DFT results

crystal, space group, system, functional, remark, result
isolated neutral Y–Ba atom pair, -, "spin-polarized (unrestricted), lowest state found", scalar-relativistic r2SCAN, -, net number of unpaired spins (2.4 Å apart) 3; net number of unpaired spins (2.6 Å apart) 3; net number of unpaired spins (2.8 Å apart) 3
polar orthorhombic (Pca21) ZrO2 with Si on 6.25% of the cation sites, -, "Zr30Si2O64 SQS supercell, one configuration, matched to the polar phase's (001) plane at -2% biaxial strain, own lowest-energy orientation", DFT-PBEsol, not checked against measurements, energy relative to the polar Pca21 film 0.5 meV per formula unit
"wurtzite AlN with Mg on 12.5% of the cation sites and Zr on 12.5% of the cation sites, with the dopants filling whole columns along c", -, "stress-free, Al36Mg6Zr6N48 cell", DFT (LDA), -, static permittivity perpendicular to c (at fixed strain) 9.20; static permittivity along c (at fixed strain) 12.74
amorphous InGaZnO4, -, "Zn atom (bonded to 4 O; 3.85 Å from the defect) at an O vacancy holding one H (charge -1; as H on metal; the missing O was bonded to 3 In and 1 Zn; nearest metals In at 2.1 Å, Zn at 2.3 Å, In at 2.5 Å, In at 2.8 Å and Ga at 3.0 Å)", HSE06 on r2SCAN geometries, "such values missed their lab check; a learned potential made the glass; it may ionize in a larger cell; metals trap two of the electrons, and in HSE06 such forms are almost never as stable as charge +1; includes a lasting rearrangement of the glass", quadrupole coupling C_Q of ⁶⁷Zn -26.5 MHz
addition of H⁺ and Cl⁻ to neutral [TiCl3(OH)(H2O)2] in water to form [TiCl4(H2O)2] with elimination of H2O, -, -, ωB97M-V/SMD//B3LYP-D4 with no outer waters and a literature proton hydration energy, "not checked against measurements, and ωB97M-V/SMD's mean absolute error on binding constants is 8.1 log units", log10 of the equilibrium constant at 25 °C -1.6; standard Gibbs energy of reaction at 25 °C 9.3 kJ/mol
gas-phase reaction TaF4(NMe2) → TaF4 + NMe2, -, -, CCSD(T)//PBE0-D3(BJ), not checked against measurements, bond dissociation enthalpy at 298 K 369.1 kJ/mol
Mo((CH3)3CN) adsorbate on Mo3Si(110) with Si termination, -, -, optB88-vdW//rev-vdW-DF2, the same calculation in rev-vdW-DF2 missed its lab check, "formation energy (against Mo(s), CH4(g), NH3(g) and H2(g)) 2.50 eV"
"hydroxylated β-Ga2O3(010), with 5.8 terminal OH and 5.8 bridging OH per nm²", -, "N atom (in C6H18HfN3; bonded to 2 C and Hf; one of 2 alike) of the adsorbed product of the step O-H* + Hf(NMe2)4 → O-Hf(NMe2)3* + HNMe2, coverage 0.73 per nm²", PBEsol ΔSCF on r2SCAN+rVV10 geometries, "its lab check passed, but had no case like this; the product may have lower forms", "core-level N 1s binding energy (from the vacuum level of the adsorbate-free surface, calibrated to one measured line) 402.21 eV"
amorphous SiO2 surface model (OH coverage = 4.1 nm⁻²), -, "band of the O-H stretch of hydrogen-bonded OH bonded to Si (the highest in wavenumber of 3 such; one mode per cell) at the reacting site after the step O-H* + SiMe2(NMe2)2 → O-SiMe(NMe2)2* + CH4, cell area 1.5 nm²", r2SCAN+rVV10, "one small patch, and a learned potential made the glass; the product may have lower forms", mean length of the stretching bonds 0.980 Å; Cartesian force constant between the bond's two atoms (along the bond) 40.6 eV/Å²; hydrogen-bond length from H to O 1.80 Å
HfBr4 on amorphous HfO2 with 6.7 OH/nm², -, 0.84 intact molecules per nm², RPBE-D3//r2SCAN+rVV10, "not checked against measurements; one small patch, and a learned potential made the glass", adsorption energy (negative if bound) -2.28 eV
the fcc Cu(111) / about 10 Å of melt-quenched Ta3SiN2 / fcc Cu(111) junction, -, "the lowest in energy of 3 small samples, listed from the bottom up, close-packed rows parallel, the two leads twinned", DFT (r2SCAN), a learned potential made the glass, net Bader charge per area of the lower Cu -1.4 e/nm²; net Bader charge per area of the Ta3SiN2 4.1 e/nm²; net Bader charge per area of the upper Cu -2.6 e/nm²
Al(acac) adsorbed on Mo(111), -, acac: acetylacetonate, rev-vdW-DF2, -, shortest bond from adsorbate Al to surface Mo 2.66 Å; shortest bond from adsorbate C to surface Mo 2.19 Å; shortest bond from adsorbate O to surface Mo 2.15 Å; longest C-C bond length within the adsorbate 1.52 Å; longest Al-O bond length within the adsorbate 1.88 Å; longest C-O bond length within the adsorbate 1.43 Å
"Si(100)-(2×1), with one OH and one H on each dimer, and every OH on the same side of the row", -, "recoil ejection of H from the surface, kick along the outward normal to the H atom, which has 1 H-O bond to the surface and is outermost, 1.18 nm² cell at 0 K", RPBE on r2SCAN geometries, the same calculation in r2SCAN missed its lab check on differences between elements' cohesive energies, frozen-atom removal energy (to take neutral H far away with every atom frozen) 4.21 eV
clean (111) surface of rhodium, -, "Cl atom (bonded to 3 Rh of the surface) of reacted WCl6 (split into Cl5W (on Rh) and Cl (on Rh)), areal coverage of 1.01 per square nanometer", PBEsol ΔSCF on r2SCAN+rVV10 geometries, not checked against measurements; other products may be lower, "core-level Cl 2p3/2 binding-energy shift (relative to Cl bonded to W in gaseous WCl6, after adding the adsorbate-free surface's work function) -1.71 eV"
Au-for-W substitution in amorphous WN, -, site average, DFT (r2SCAN), not checked against measurements; a learned potential made the glass; some hops differ from the host atom's; only 1 site gave a value; sites were chosen for an easy hop of the host's atom, activation energy of the vacancy hop relative to W's own (barrier difference less binding) -0.83 eV
hexagonal La2O3, P-3m1, "B on La's site next to a vacancy of La, in the lowest form on its migration path", DFT-PBEsol, a rival form or path lies close; not checked against measurements, "relaxation volume (charge -3, Fermi level at the valence band top) 9.1 Å³; relaxation volume (charge -3, Fermi level at the conduction band bottom) 8.1 Å³"
bare bixbyite In2O3(111) surface, -, "reaction In* + SnCl4(g) → [1 Sn in In's place, with 1 Cl adsorbed]* + InCl3(g) at a top In atom (originally bonded to 5 O), 1.78 nm² surface cell", rev-vdW-DF2//r2SCAN+rVV10, not checked against measurements, reaction energy of the conversion -0.93 eV
amorphous indium gallium zinc oxide with an atomic ratio of In:Ga:Zn = 1:2:1, -, "O atom (bonded to 3 Ga and 1 Zn; to 2 Ga and 1 Zn without the defect; 3.27 Å from the defect) at an O vacancy holding one H (charge -1; as H on metal; the missing O was bonded to 3 Ga; nearest metals In at 1.6 Å, Zn at 1.7 Å, In at 2.6 Å, Ga at 2.7 Å and Zn at 3.9 Å)", DFT (r2SCAN), "not checked against measurements; a learned potential made the glass; metals trap two of the electrons, and in HSE06 such forms are almost never as stable as charge +1; without the cell's charged background, about 0.2 eV higher per unit of positive charge; with the core hole its sign may differ", initial-state O 1s binding-energy shift (relative to its element's mean in the defect-free film) 0.19 eV; initial-state O 1s binding-energy shift (relative to the same atom without the defect) 0.74 eV
monoclinic zirconium dioxide, "P2_1/c, No. 14", "interstitial O (O_i), charge +2, atom: O with 2 O at 1.47 to 1.49 Å and 2 Zr at 2.29 to 2.60 Å, part of the defect", HSE06 ΔSCF on r2SCAN geometries, such values missed their lab check, core-level O 1s binding-energy shift (relative to the mean over O's sites in the perfect crystal) 6.12 eV
gas-phase dissociation GaMeF⁺ → GaMe⁺ + F, -, -, ωB97M-V//ωB97X-D3(BJ), not checked against measurements, dissociation energy at 0 K 4.52 eV
tantalum trialuminide, "I4/mmm, No. 139", "TiAl3-type (D0_22), 0.2 at.% Al-rich", RPBE + transition-state theory with r2SCAN vibrations, the same calculation in r2SCAN missed its lab check on diffusion in compounds; a lower path may exist, Arrhenius activation energy at 300 °C of the net-transport (not tracer) diffusivity of Ta (in the basal plane) 3.93 eV; log10 of the net-transport (not tracer) diffusivity of Ta in cm²/s at 100 °C (in the basal plane) -54.2; log10 of the net-transport (not tracer) diffusivity of Ta in cm²/s at 300 °C (in the basal plane) -35.7; log10 of the net-transport (not tracer) diffusivity of Ta in cm²/s at 400 °C (in the basal plane) -30.6
Rh2Si, "Pnma, No. 62", -, DFT-PBEsol, not checked against measurements, Schottky defect formation energy per formula unit (defects far apart) 4.77 eV; antisite pair formation energy (defects far apart) 4.15 eV; Rh Frenkel pair formation energy (defects far apart) 5.85 eV; Si Frenkel pair formation energy (defects far apart) 5.74 eV
anatase titania, "I4_1/amd, No. 141", O-site B (B_O), DD-RSH-CAM, an unsure finite-size correction, emission width at 300 K (hole capture at charge +4) 0.74 eV
bare ruthenium(0001), -, "reaction Ru(tmm)(CO)3 → Ru(tmm)(CO)2* + CO* (Ru(tmm)(CO)3 = tricarbonyl(trimethylenemethane)ruthenium) at a full inhibitor layer of benzaldehyde (bound by benzaldehyde → C7H5O* + ½ H2; 2.5 per nm²), less one molecule per cell,, 1.57 nm² supercell", r2SCAN+rVV10, "not checked against measurements; the inhibitors move aside, over an unknown barrier; the top may be a constrained point on the way into the layer", "transition-state energy (relative to the separated reactants) -0.43 eV; shift of the transition-state energy by the inhibitor (inhibited less uninhibited surface, each at its best site) 3.51 eV"
hexagonal gallium(III) nitride, -, "nitrogen–gallium divacancy (V_N–V_Ga), charge +2, spin 1, about Cs symmetry, nucleus: N with 3 Ga at 1.92 to 1.93 Å, with the most spin, mean of 2 alike", hybrid DFT (HSE06), -, principal ¹⁴N hyperfine value (smallest in size) -0.52 MHz; principal ¹⁴N hyperfine value (middle in size) -0.67 MHz; principal ¹⁴N hyperfine value (largest in size) 55.8 MHz; core-polarization part of the isotropic ¹⁴N hyperfine coupling -19.2 MHz
cobalt monosilicide, "P2_13, No. 198", interstitial S atom (S_i), DFT (r2SCAN), not checked against measurements; a host atom left its site as it relaxed; may not be converged with the cell's size, "formation energy relative to that of S's most stable site (extreme Co-rich limit, where a native defect costs no energy) 5.98 eV; formation energy relative to that of S's most stable site (extreme Si-rich limit, where a native defect costs no energy) 4.30 eV; formation energy relative to that of S's most stable site (chemical potentials midway between their two extremes) 5.14 eV"
the aqueous oxidation of the Si-Si bond of SiH(SiH3)F-SiH3 (a cluster model of silicon) by HO2⁻, -, "3 further explicit waters, etchant at 1 mol/L, multistep oxidation", r2SCAN-D4/SMD//B3LYP-D4, "this method missed its lab check; the change with temperature is unreliable; rough, as its top isn't a saddle", "log10 of the Eyring rate per bond in s⁻¹ (80 °C, 1 mol/L of etchant) 8.3"
elementary step CCHCHCC* + * → CCHCHC* + C* on Ir(211), -, -, RPBE//rev-vdW-DF2, not checked against measurements, reaction energy (each species adsorbed separately) -0.05 eV
second intermediate species formed as HF splits the germanium–silicon bond of GeH(OH)2-SiH3 (a cluster mimicking SiGe) in aqueous solution, -, "3 further explicit waters, etchant at 1 mol/L, associative path; at this point: with the bond broken and a new group on the center", B3LYP-D4/C-PCM, -, Ge-Si distance (bond to the leaving group) 4.287 Å; Ge-F distance (new bond) 1.779 Å; angle between the new bond and the bond to the leaving group 76 degrees
"a-SiCN:H (39 at.% H, Si36N22C28H54)", -, "reaction Si-C + HF → Si-F + H-C of one molecule with one Si-C bond, at one 1.87 Å bond picked for a low transition state, with the attacked Si bonded to 4 C, and the leaving C to 1 H and 3 Si at angles of 85°, 104° and 123° to the bond, at the transition state", r2SCAN+rVV10, the glass is a bond-switching model, imaginary wavenumber with the rest of the glass held still 722 cm-1; distance from the attacked Si to the leaving C 2.06 Å; distance from the attacked Si to the molecule's F 2.12 Å; distance from the molecule's F to the transferred H 1.24 Å; distance from the leaving C to the transferred H 1.32 Å
reaction AlH(EtCp)* → AlH* + (EtCp)* on Al-terminated RuAl(100), -, -, RPBE//rev-vdW-DF2, this method puts whole depositions too far uphill, reaction energy (each species adsorbed separately) -0.05 eV
near-interfacial V_Si center in a Si4O5N2-on-Si(001) stack, -, "d = 1.8 Å into Si from interface 2, 4 bonded Si neighbours", hybrid DFT (HSE06), one site in one model; this method missed its lab check, isotropic Si-29 hyperfine coupling of the atom with the most spin (charge state +1) -165.7 MHz